First-principles data

Ru(acac)2(CO)$_2$* → Ru(acac)(CO)$_2$* + acac* step on Ru(0001) with 7.5 O per 100 Å² preadsorbed, 1.59 nm² cell, acac: acetylacetonate
functional: r²SCAN+rVV10//rev-vdW-DF2
remark: the same calculation in rev-vdW-DF2 missed its lab check on clean surfaces' barriers; any barrier to entering the layer is left out; only an estimate, as no saddle converged
E$_a$,app (from the gas-phase reactant): -1.76 eV

MoO$_2$I$_2$* → MoOI$_2$* + O* on Mo(110) precovered with 14.3 Al/nm², 1.12 nm² cell
functional: RPBE//rev-vdW-DF2
E$_a$,app (from the gas-phase reactant): -1.95 eV
ΔΔE_TS (covered − clean, each vs. gas phase): 1.68 eV